Computed values

When a surface Ir atom (bonded to 9 Ir, and to F of the adsorbate; 1.2 Å below the adsorbate-free surface's top heavy atom; one of 2 alike) beside reacted F2 (split into 2 × F (on Ir)) on Ir(111), with a quarter layer of O in fcc hollows (2×2) (coverage 0.98 per nm²) is calculated with r2SCAN+rVV10 (remark: other products may be lower), the smallest bond length d(Ir–Ir) is 2.69 angstrom, the d_max(Ir–Ir) is 2.73 angstrom and the Ir–F bond length to the adsorbate is 1.94 angstrom.